CaSO4 (F-43m), +1% uniaxial strain along [111]; r2SCAN meta-GGA; one-third of the trace of the high-frequency dielectric tensor 1.776; directionally averaged long-wavelength refractive index 1.333; n_e − n_o 0.002 [measured: unstrained CaSO4 (anhydrite, Cmcm): electronic permittivity 2.5 (polycrystal, at optical frequencies), refractive index 1.575 (at 589 nm, single listed index), size of the birefringence 0.044 (at 589 nm)]
trigonal MgZn2O3 (P3m1, #156), at 8 gigapascals; GGA-PBEsol (remark: doubtful); one-third of the trace of the high-frequency dielectric tensor 4.220; directionally averaged long-wavelength refractive index 2.054